[r2SCAN] V6Mo3Mn [P21/m]: first-neighbor distance r(V–V) = 2.56 Å, V–Mn nearest-neighbor distance = 2.57 Å, V–Mo nearest-neighbor distance = 2.57 Å
[r2SCAN] rhombohedral Li4Tb3BiSe8 [#166]: Li–Se nearest-neighbor distance = 2.82 Å, Tb–Se nearest-neighbor distance = 2.87 Å, Bi–Se nearest-neighbor distance = 2.92 Å
[r2SCAN] orthorhombic Ag4Au3Zn [#71]: Au–Zn nearest-neighbor distance = 2.78 Å, Ag–Au nearest-neighbor distance = 2.79 Å
[r2SCAN] rhombohedral CaScAu4Zn2 [#166]: Au–Zn nearest-neighbor distance = 2.74 Å, Sc–Au nearest-neighbor distance = 2.74 Å, Ca–Au nearest-neighbor distance = 3.03 Å
[r2SCAN+rVV10] TlBaPSe4 [P21/m]: P–Se nearest-neighbor distance = 2.18 Å, Ba–Se nearest-neighbor distance = 3.23 Å, Tl–Se nearest-neighbor distance = 3.28 Å
[r2SCAN] orthorhombic La2Pt8Sn [#38]: Pt–Sn nearest-neighbor distance = 2.47 Å, first-neighbor distance r(Pt–Pt) = 2.66 Å, La–Pt nearest-neighbor distance = 3.03 Å
[r2SCAN] rhombohedral Mg3Ag4Ga [#166]: Ag–Ga nearest-neighbor distance = 2.80 Å, Mg–Ag nearest-neighbor distance = 2.82 Å
[r2SCAN] trigonal BiSnSbO6 [#149]: Sb–O nearest-neighbor distance = 1.99 Å, Sn–O nearest-neighbor distance = 2.07 Å, Bi–O nearest-neighbor distance = 2.40 Å
[r2SCAN+U+rVV10] C4H12N2O6V2 [P21/c]: N–H nearest-neighbor distance = 1.03 Å, H–C nearest-neighbor distance = 1.09 Å, V–O nearest-neighbor distance = 1.62 Å, H–O nearest-neighbor distance = 1.64 Å
[r2SCAN] monoclinic Y4TeSeS2 [#10]: Y–S nearest-neighbor distance = 2.68 Å, Y–Se nearest-neighbor distance = 2.99 Å, Y–Te nearest-neighbor distance = 3.08 Å
[r2SCAN] TaRhCu [Ama2]: Ta–Rh nearest-neighbor distance = 2.62 Å, Ta–Cu nearest-neighbor distance = 2.67 Å
[r2SCAN+rVV10] tetragonal CaLaN [#129]: Ca–N nearest-neighbor distance = 2.45 Å, La–N nearest-neighbor distance = 2.48 Å
[r2SCAN+rVV10] rhombohedral Mg3Bi2 (trimagnesium dibismuthide) [#167]: Mg–Bi nearest-neighbor distance = 2.90 Å
[r2SCAN] monoclinic ZrTiPt2Sn2 [#6]: Pt–Sn nearest-neighbor distance = 2.66 Å, Ti–Pt nearest-neighbor distance = 2.67 Å, Zr–Pt nearest-neighbor distance = 2.72 Å
[r2SCAN+rVV10] KSmIn2I6 [R3]: Sm–I nearest-neighbor distance = 3.06 Å, K–I nearest-neighbor distance = 3.39 Å, In–I nearest-neighbor distance = 3.42 Å
[r2SCAN] tetragonal Ba2Au4Sn3Bi [#115]: Au–Sn nearest-neighbor distance = 2.72 Å, Au–Bi nearest-neighbor distance = 2.91 Å, Ba–Au nearest-neighbor distance = 3.64 Å
[r2SCAN] tetragonal Zr2Rh4Pt2B [#139]: Rh–B nearest-neighbor distance = 2.07 Å, Pt–B nearest-neighbor distance = 2.08 Å, Zr–Rh nearest-neighbor distance = 2.85 Å
[r2SCAN+rVV10] orthorhombic KLiTe2 [#62]: first-neighbor distance r(Te–Te) = 2.81 Å, Li–Te nearest-neighbor distance = 2.83 Å, K–Te nearest-neighbor distance = 3.52 Å
[r2SCAN] Pd8Al [I4/mmm]: first-neighbor distance r(Pd–Pd) = 2.70 Å, Pd–Al nearest-neighbor distance = 2.72 Å
[r2SCAN] hexagonal BaSr4InAl5 [#187]: first-neighbor distance r(Al–Al) = 2.72 Å, Ba–In nearest-neighbor distance = 3.40 Å, Sr–Al nearest-neighbor distance = 3.41 Å
[r2SCAN] tetragonal Mo4Ga20Te [#87]: Mo–Ga nearest-neighbor distance = 2.56 Å, first-neighbor distance r(Ga–Ga) = 2.65 Å, Ga–Te nearest-neighbor distance = 2.91 Å
[r2SCAN+rVV10] triclinic C32H28Br2N8O2 [#2]: H–O nearest-neighbor distance = 1.06 Å, C–H nearest-neighbor distance = 1.08 Å, C–N nearest-neighbor distance = 1.16 Å, first-neighbor distance r(C–C) = 1.36 Å, C–Br nearest-neighbor distance = 1.90 Å
[r2SCAN+rVV10] C6H5IN2O2 [P-1]: H–N nearest-neighbor distance = 1.01 Å, C–H nearest-neighbor distance = 1.08 Å, O–N nearest-neighbor distance = 1.23 Å, C–N nearest-neighbor distance = 1.37 Å, first-neighbor distance r(C–C) = 1.39 Å, C–I nearest-neighbor distance = 2.10 Å
[r2SCAN] tetragonal Cr2NiRu [#139]: Cr–Ni nearest-neighbor distance = 2.59 Å, Cr–Ru nearest-neighbor distance = 2.59 Å